We ran detailed balance with unit sticking on rev-vdW-DF2 on IrCl(CO)3 adsorbed on the Ir (111) facet (remark: this method missed its lab check on binding energies) and found that its log10 of the desorption rate constant in s⁻¹ at 200 °C is -16.6, its log10 of the desorption rate constant in s⁻¹ at 300 °C is -10.5 and its log10 of the desorption rate constant in s⁻¹ at 400 °C is -6.3.
We ran detailed balance with unit sticking on rev-vdW-DF2 on Al(CH3)2Cl adsorbed on Al/Co-terminated CoAl(110) (remark: this method missed its lab check on binding energies; some starts fell apart, so it may be short-lived) and found that its log10 of the desorption rate constant in s⁻¹ at 200 °C is 1.4, its log10 of the desorption rate constant in s⁻¹ at 300 °C is 4.2 and its log10 of the desorption rate constant in s⁻¹ at 400 °C is 6.0.
When the CH3CH(CH3)NHCCH adsorbate on the Co/Si-terminated CoSi(100) facet is calculated with detailed balance with unit sticking on rev-vdW-DF2 (remark: this method missed its lab check on binding energies), the log10 of the desorption rate constant in s⁻¹ at 200 °C is -10.7, the log10 of the desorption rate constant in s⁻¹ at 300 °C is -5.6 and the log10 of the desorption rate constant in s⁻¹ at 400 °C is -2.0.
When WOF adsorbed on Si-terminated tetragonal WSi2(112) is calculated with detailed balance with unit sticking on rev-vdW-DF2 (remark: this method missed its lab check on binding energies), the log10 of the desorption rate constant in s⁻¹ at 200 °C is -43.6, the log10 of the desorption rate constant in s⁻¹ at 300 °C is -32.8 and the log10 of the desorption rate constant in s⁻¹ at 400 °C is -25.2.
We ran detailed balance with unit sticking on rev-vdW-DF2 on NO on the silicon-terminated IrSi(011) surface, Miller index referred to axes b < a < c (remark: this method missed its lab check on binding energies) and found that its log10 of the desorption rate constant in s⁻¹ at 200 °C is 0.6, its log10 of the desorption rate constant in s⁻¹ at 300 °C is 3.5 and its log10 of the desorption rate constant in s⁻¹ at 400 °C is 5.5.
When Co(acac)3 adsorbed on Si-terminated CoSi2(111) (acac: acetylacetonate) is calculated with detailed balance with unit sticking on r²SCAN+rVV10//rev-vdW-DF2 (remark: the same calculation in rev-vdW-DF2 missed its lab check on binding energies), the log10 of the desorption rate constant in s⁻¹ at 200 °C is 7.7, the log10 of the desorption rate constant in s⁻¹ at 300 °C is 10.0 and the log10 of the desorption rate constant in s⁻¹ at 400 °C is 11.6.
When C2H4 on the Al-terminated (001) surface of θ-phase CuAl2 is calculated with detailed balance with unit sticking on RPBE//rev-vdW-DF2 (remark: the same calculation in rev-vdW-DF2 missed its lab check on binding energies), the log10 of the desorption rate constant in s⁻¹ at 200 °C is 9.8, the log10 of the desorption rate constant in s⁻¹ at 300 °C is 11.0 and the log10 of the desorption rate constant in s⁻¹ at 400 °C is 11.8.
When ring fragment cyclo[CH2CH2CH2CHCH] adsorbed on the Si-terminated NbSi2(10-12) facet is calculated with detailed balance with unit sticking on optB88-vdW//rev-vdW-DF2 (remark: the same calculation in rev-vdW-DF2 missed its lab check on binding energies), the log10 of the desorption rate constant in s⁻¹ at 200 °C is 6.9, the log10 of the desorption rate constant in s⁻¹ at 300 °C is 8.8 and the log10 of the desorption rate constant in s⁻¹ at 400 °C is 10.1.
We ran detailed balance with unit sticking on RPBE//rev-vdW-DF2 on SiH2Cl2/C54-TiSi2(131) (Si/Ti-terminated, axis convention a < b < c) (remark: the same calculation in rev-vdW-DF2 missed its lab check on binding energies; some starts fell apart, so it may be short-lived) and found that its log10 of the desorption rate constant in s⁻¹ at 200 °C is 9.7, its log10 of the desorption rate constant in s⁻¹ at 300 °C is 10.9 and its log10 of the desorption rate constant in s⁻¹ at 400 °C is 11.6.
When MoH2Cp2 adsorbed on Mo(321) is calculated with detailed balance with unit sticking on rev-vdW-DF2 (remark: this method missed its lab check on binding energies), the log10 of the desorption rate constant in s⁻¹ at 200 °C is -32.3, the log10 of the desorption rate constant in s⁻¹ at 300 °C is -23.6 and the log10 of the desorption rate constant in s⁻¹ at 400 °C is -17.6.
We ran detailed balance with unit sticking on rev-vdW-DF2 on AlCp adsorbed on Al-terminated Al3Ta(110) (remark: this method missed its lab check on binding energies) and found that its log10 of the desorption rate constant in s⁻¹ at 200 °C is 1.9, its log10 of the desorption rate constant in s⁻¹ at 300 °C is 4.4 and its log10 of the desorption rate constant in s⁻¹ at 400 °C is 6.1.
When adsorbed MoOI on Si-terminated tetragonal MoSi2(112) is calculated with detailed balance with unit sticking on r²SCAN+rVV10//rev-vdW-DF2 (remark: the same calculation in rev-vdW-DF2 missed its lab check on binding energies), the log10 of the desorption rate constant in s⁻¹ at 200 °C is -43.6, the log10 of the desorption rate constant in s⁻¹ at 300 °C is -32.7 and the log10 of the desorption rate constant in s⁻¹ at 400 °C is -25.1.
We ran detailed balance with unit sticking on optB88-vdW//rev-vdW-DF2 on CO2 adsorbed on the Rh (211) facet (remark: the same calculation in rev-vdW-DF2 missed its lab check on binding energies) and found that its log10 of the desorption rate constant in s⁻¹ at 200 °C is 10.1, its log10 of the desorption rate constant in s⁻¹ at 300 °C is 11.2 and its log10 of the desorption rate constant in s⁻¹ at 400 °C is 11.9.
We ran detailed balance with unit sticking on rev-vdW-DF2 on the CH3NHCH2CH2N(CH3)CH3 adsorbate on the Ni/Si-terminated NiSi(111) facet (remark: this method missed its lab check on binding energies) and found that its log10 of the desorption rate constant in s⁻¹ at 200 °C is 1.3, its log10 of the desorption rate constant in s⁻¹ at 300 °C is 4.5 and its log10 of the desorption rate constant in s⁻¹ at 400 °C is 6.8.
When adsorbed NO on Si-terminated TaSi2(10-12) is calculated with detailed balance with unit sticking on rev-vdW-DF2 (remark: this method missed its lab check on binding energies; the surface itself rearranges), the log10 of the desorption rate constant in s⁻¹ at 200 °C is -13.7, the log10 of the desorption rate constant in s⁻¹ at 300 °C is -8.3 and the log10 of the desorption rate constant in s⁻¹ at 400 °C is -4.6.
When CH3CHCH2 adsorbed on Ru(10-11) is calculated with detailed balance with unit sticking on rev-vdW-DF2 (remark: this method missed its lab check on binding energies), the log10 of the desorption rate constant in s⁻¹ at 200 °C is 0.1, the log10 of the desorption rate constant in s⁻¹ at 300 °C is 3.1 and the log10 of the desorption rate constant in s⁻¹ at 400 °C is 5.2.
We ran detailed balance with unit sticking on optB88-vdW//rev-vdW-DF2 on CH3Cl adsorbed on the Cu (111) facet (remark: the same calculation in rev-vdW-DF2 missed its lab check on binding energies) and found that its log10 of the desorption rate constant in s⁻¹ at 200 °C is 11.1, its log10 of the desorption rate constant in s⁻¹ at 300 °C is 11.6 and its log10 of the desorption rate constant in s⁻¹ at 400 °C is 11.9.
When SiO adsorbed on Al/Sc-terminated Al3Sc(111) is calculated with detailed balance with unit sticking on RPBE//rev-vdW-DF2 (remark: the same calculation in rev-vdW-DF2 missed its lab check on binding energies), the log10 of the desorption rate constant in s⁻¹ at 200 °C is -4.6, the log10 of the desorption rate constant in s⁻¹ at 300 °C is -1.0 and the log10 of the desorption rate constant in s⁻¹ at 400 °C is 1.5.
When Hacac adsorbed on Sc/Si-terminated ScSi(010) (axes c < a < b) (Hacac: acetylacetone (enol)) is calculated with detailed balance with unit sticking on RPBE//rev-vdW-DF2 (remark: the same calculation in rev-vdW-DF2 missed its lab check on binding energies; the program warned about an electronic state), the log10 of the desorption rate constant in s⁻¹ at 200 °C is 5.2, the log10 of the desorption rate constant in s⁻¹ at 300 °C is 7.5 and the log10 of the desorption rate constant in s⁻¹ at 400 °C is 9.2.
We ran detailed balance with unit sticking on rev-vdW-DF2 on Ru(acac)3 adsorbed on Ru/Si-terminated CsCl-type RuSi(110) (acac: acetylacetonate) (remark: this method missed its lab check on binding energies) and found that its log10 of the desorption rate constant in s⁻¹ at 200 °C is 10.1, its log10 of the desorption rate constant in s⁻¹ at 300 °C is 12.3 and its log10 of the desorption rate constant in s⁻¹ at 400 °C is 13.9.
We ran detailed balance with unit sticking on rev-vdW-DF2 on CH3CH2I adsorbed on the W (110) facet (remark: this method missed its lab check on binding energies) and found that its log10 of the desorption rate constant in s⁻¹ at 200 °C is 2.3, its log10 of the desorption rate constant in s⁻¹ at 300 °C is 4.7 and its log10 of the desorption rate constant in s⁻¹ at 400 °C is 6.3.
When Al(EtCp) adsorbed on Al/Ni-terminated NiAl(110) is calculated with detailed balance with unit sticking on rev-vdW-DF2 (remark: this method missed its lab check on binding energies), the log10 of the desorption rate constant in s⁻¹ at 200 °C is -8.4, the log10 of the desorption rate constant in s⁻¹ at 300 °C is -3.9 and the log10 of the desorption rate constant in s⁻¹ at 400 °C is -0.7.
We ran detailed balance with unit sticking on r²SCAN+rVV10//rev-vdW-DF2 on adsorbed NO on Si-terminated NiSi2(111) (remark: the same calculation in rev-vdW-DF2 missed its lab check on binding energies; the surface itself rearranges) and found that its log10 of the desorption rate constant in s⁻¹ at 200 °C is 2.7, its log10 of the desorption rate constant in s⁻¹ at 300 °C is 5.2 and its log10 of the desorption rate constant in s⁻¹ at 400 °C is 7.0.
We ran detailed balance with unit sticking on r²SCAN+rVV10//rev-vdW-DF2 on AlH3(N(CH3)3) on the Al/Rh-terminated RhAl(110) surface (remark: the same calculation in rev-vdW-DF2 missed its lab check on binding energies) and found that its log10 of the desorption rate constant in s⁻¹ at 200 °C is -20.8, its log10 of the desorption rate constant in s⁻¹ at 300 °C is -14.2 and its log10 of the desorption rate constant in s⁻¹ at 400 °C is -9.6.